DFT results

Cu (Fm-3m), solute Zn on the (111) surface, with respect to substitutional Zn on a mid-terrace top-layer Cu site, unreconstructed stepped (332) surface with 11.7 Å wide terraces separated by close-packed, {111}-microfaceted B steps, one Zn every 7.6 Å along the step direction / GGA-PBEsol (remark: not checked against measurements; sensitive to the k-mesh) / site energy of the solute embedded in the step edge in place of one copper atom: -0.08 eV / site energy of the solute embedded in the lower terrace in place of a top-layer copper atom at the step foot: 0.17 eV / site energy E_site as an adatom attached to the step edge (bulk reference for the extra host Cu atom): 0.19 eV / site energy as a terrace adatom (extra Cu atom referenced to the bulk): 0.71 eV